DFT results

[DD-PBE0 on HSE06 geometries] Si, interstitial tantalum atom (Ta_i), charge +1, spin 1, about C3v symmetry, nucleus: Ta with 10 Si at 2.44 to 2.81 Å, part of the defect and with the most spin (remark: transition-metal guests' couplings missed their lab check; the ground state is unsure; sensitive to the k-mesh; much of the isotropic part may be the PAW potential's error; the PAW potential made test molecules' isotropic parts too large; the orbital term is left out, and may be large; the isotropic part lacks core polarization): isotropic hyperfine coupling constant of ¹⁸¹Ta = -91.0 MHz
[ωB97M-V without VV10//ωB97X-D3(BJ)] gaseous ZrMeCl, name: chloro(methyl)zirconium (remark: a ground state's spin is unsure): magnitude of the dipole moment = 2.84 D
[ωB97M-V//r2SCAN+rVV10] amorphous Ta2O5 surface with an OH density of 4.7 nm⁻², reaction O-H* + MoO2(acac)2 → O-MoO2(acac)* + Hacac (MoO2(acac)2 = bis(acetylacetonato)dioxomolybdenum), supercell area of 1.27 nm² (remark: r2SCAN+rVV10 missed its lab check on barriers; a higher saddle may lie on the way; a lower path may exist; one patch of a glass that a learned potential made; the slab has a lower form): barrier height measured from the adsorbed state = 0.36 eV, transition-state energy relative to the separated reactants = -1.56 eV
[r2SCAN+rVV10] adsorbed Ir monomer on the p(2×2) buckled-dimer phase of clean Ge(100) (remark: this method missed its lab check on metal adatoms; a lower site may have been missed; the adatom is metastable, as it's lower once it enters or rearranges the surface): adsorption energy referenced to the isolated gas-phase atom (negative if bound) = -5.711 eV
[PBEsol + Boltzmann transport with a constant mean free path] rock-salt LaSe, structure optimized with r2SCAN (remark: the same calculation in r2SCAN missed its lab check; without dispersion, so weakly bound layers or chains may lie too far apart): ordinary Hall coefficient R_0 in the weak-field limit at 295 K (negative for electron-like carriers) = -2.94 ×10⁻¹⁰ m³/C
[RPBE ΔSCF on r2SCAN+rVV10 geometries] bare Mo(110), Br atom (bonded to Hf, and to 3 Mo of the surface; one of 2 alike) of intact adsorbed HfBr4, coverage 0.89 per nm² (remark: its lab check passed, but had no case like this; partly dissociated, with a bond stretched by over 18%): binding energy of the Br 3d5/2 photoemission line (zero at the Fermi level, calibrated using one measured line) = 69.98 eV
[ωB97M-V//ωB97X-D3(BJ)] gaseous BiBr, name: bismuth monobromide: Bi 6p character of the orbital vacated on vertical ionization = 86 %, Br 4p character of the orbital vacated on vertical ionization = 12 %, hole-orbital RMS radius (vertical ionisation) = 1.9 Å
[HSE06 ΔSCF on r2SCAN+rVV10 geometries] fluorinated MgO(111), with 13.1 bridging F per nm², Al atom (bonded to 3 Cl, and to F of the surface) of intact adsorbed AlCl3, θ = 1.09 nm⁻² (remark: not checked against measurements): Al 2p3/2 binding energy shift relative to Al bonded to 3 Cl in gas-phase AlCl3 = -1.86 eV